Simulation summary

formula; symmetry; theory; unscreened plasma energy of free electrons [eV]; least unscreened plasma energy over polarisations [eV]; lowest plasmon [eV]; plasmonic quality −ε1/ε2 at 633 nm; sunlight absorbed by an opaque piece [%]; daylight through a 10 nm film [%]
V-W-Rh compound V₂WRh₅; Pbam; DFT-r2SCAN; 4.45; 3.91; 10.02; 0.20; 29; 10